Calculated properties

Task: estimate the PBEsol on HSE06 geometries result for the v_O–v_O center in monoclinic ZrO2 [P21/c] (charge -1, spin 1/2, on the O site with 4 Zr at a mean 2.21 Å and the O site with 4 Zr at a mean 2.21 Å, about Ci symmetry, nucleus: Zr with 7 O at 2.03 to 2.29 Å, 3.93 Å from the atom with the most spin, mean of 2 alike) (remark: hardly checked against measurements for such a metal; much of the isotropic part may be the PAW potential's error; the isotropic part is numerically unsure by about 3 MHz; the orbital term is left out, and may be large; the isotropic part lacks core polarization).
Answer: isotropic ⁹¹Zr HFCC -3.12 MHz

Q: What does DD-PBE0 on HSE06 geometries give for N on O's site in HfZrO4 [Pc] (polar orthorhombic phase, Hf and Zr in alternate (001) planes, charge 0, spin 1/2, on the O site with 2 Hf and 1 Zr at a mean 2.11 Å, about C1 symmetry, nucleus: Zr with 6 O at 2.04 to 2.29 Å and 1 N at 2.20 Å, 2.2 Å from the atom with the most spin) (remark: this charge is never the stable one; the isotropic part is numerically unsure by about 3 MHz; the isotropic part lacks core polarization)?
A: The isotropic ⁹¹Zr HFCC is 9.96 MHz.